DFT results

DFT-r2SCAN predicts that KErO2 (space group R-3m) has a specific isochoric heat capacity c_v at T = 298 K of 0.359 kJ/(kg K).
r2SCAN+rVV10 gives MgHgSe2 (space group Cm) a specific isochoric heat capacity c_v at T = 298 K of 0.246 kJ/(kg K).
DFT-r2SCAN predicts that FeNb2PtSn2 (space group I-42d) has a specific isochoric heat capacity c_v at T = 298 K of 0.208 kJ/(kg K).
r2SCAN+U gives O9Ti4V2 (space group Cc) a specific isochoric heat capacity c_v at T = 298 K of 0.650 kJ/(kg K).
r2SCAN+U gives Fe3F8·2H2O (space group P-1) a specific isochoric heat capacity c_v at T = 298 K of 0.854 kJ/(kg K).
DFT-r2SCAN predicts that YNb3S6 (space group P63/mcm) has a specific isochoric heat capacity c_v at T = 298 K of 0.386 kJ/(kg K).
DFT-r2SCAN gives AgGa5S4Se4 (space group P-42m) a specific isochoric heat capacity c_v at T = 298 K of 0.357 kJ/(kg K).
DFT-r2SCAN predicts that INaO6Sr2 (space group P2_1/c) has a specific isochoric heat capacity c_v at T = 298 K of 0.463 kJ/(kg K).